First-principles data

Crystal, Space group, System, Theory, Result
Au4InSb3, Cmmm, +0.75% biaxial strain in the (010) plane, DFT (r2SCAN), maximum distance from Au to its first-shell neighbors 2.881 Å; strain along the (010) plane normal -0.392 %
EuAu, Cmcm, -0.8% biaxial strain in the (001) plane, DFT-PBEsol, maximum distance from Au to its first-shell neighbors 3.141 Å; strain along the (001) plane normal 0.902 %
η-AuSn4, Ccce, +2.4% uniaxial strain along [100], DFT (r2SCAN), maximum distance from Au to its first-shell neighbors 2.909 Å; average lateral strain -0.882 %
LaAuO2, Pnnm, +0.5% biaxial strain in the (010) plane, hybrid DFT (HSE06), maximum distance from Au to its first-shell neighbors 2.000 Å; strain along the (010) plane normal -0.330 %
AuS2Cl, C2221, -1% uniaxial strain along [100], HSE06+D3, maximum distance from Au to its first-shell neighbors 2.459 Å; average lateral strain 0.304 %
Ni3AuSn2Sb, "Cm, no. 8", +2% equibiaxial strain in (001), DFT (r2SCAN), maximum distance from Au to its first-shell neighbors 2.844 Å; strain along the (001) plane normal -1.745 %
Mg2Au3Ag4, C2/m, at 5 GPa, DFT (r2SCAN), maximum distance from Au to its first-shell neighbors 2.941 Å; volumetric strain -4.118 %
Au2In3Sb2, "Fmm2, no. 42", under an applied pressure of 6 GPa, DFT-PBEsol, maximum distance from Au to its first-shell neighbors 3.237 Å; volumetric strain -7.449 %